* phosphorus at the Σ5 (310)[001] symmetric tilt grain boundary in bcc tungsten, area per solute atom of 0.79 nm²: r2SCAN meta-GGA (remark: this method missed its lab check) segregation energy from a substitutional site in bulk W (negative if bound) (most stable site) -2.84 eV